{"formula": "Mg2Pd(100) slab", "sg": "I4/mcm", "case": "film thickness 12.6 Å", "xc": "r2SCAN+SOC", "WF [eV]": 3.40}
{"formula": "Rh3Ni3Cu2Al8", "sg": "P4/mmm", "case": "neutral Cu(Rh) (site 1 of 3), 32-atom host supercell", "xc": "DFT-PBEsol", "mean density of states in a window of roughly ±0.4 eV centred on EF [states/eV per atom]": 0.350}